Calculated properties

Calculations on a sheet of GaP with PBEsol yield an E_vac − EF of 5.61 eV. Calculations on a 2D form of NbSe2 (niobium diselenide) with LDA yield an E_vac − EF of 5.77 eV. With PBE+SOC, we obtain for a 2D form of TaMoS4 an E_vac − EF of 5.94 eV. Calculations on a 2D form of TiTaS2Te2 with PBE yield an E_vac − EF of 4.76 eV. With PBE, we obtain for a 2D form of WSSe an E_vac − EF of 5.19 eV. With PBE, we obtain for a 2D form of HfZrSn2Se8 an E_vac − EF of 5.72 eV. With PBEsol, we obtain for a sheet of GaSb (on the lattice of AlSb) (remark: doubtful) an E_vac − EF of 4.06 eV. With PBE, we obtain for a 2D form of TaWS4 (+1.5% uniaxial strain along a shortest lattice vector) an E_vac − EF of 5.83 eV. With BLYP, we obtain for a 2D form of NaGaSSe (on the lattice of InGaSSe) (remark: doubtful) an E_vac − EF of 5.20 eV. Calculations on a 2D form of MoReS4 with LDA yield an E_vac − EF of 4.74 eV. Calculations on a 2D form of NbMoS4 with rSCAN yield an E_vac − EF of 6.25 eV. With HSE06, we obtain for a 2D form of TiSeTe (remark: doubtful: this k-mesh is coarse for a metal) an E_vac − EF of 4.91 eV. With PBEsol, we obtain for a 2D form of BiGaSe2Te an E_vac − EF of 5.51 eV. With PBEsol, we obtain for a 2D form of MoReSe4 (on the lattice of MoReS4) an E_vac − EF of 4.22 eV. Calculations on a 2D form of Co2AsI (on the lattice of Fe2AsI) with LDA (remark: doubtful) yield an E_vac − EF of 4.94 eV. With PBE, we obtain for a 2D form of VS2 (vanadium disulfide) an E_vac − EF of 5.51 eV.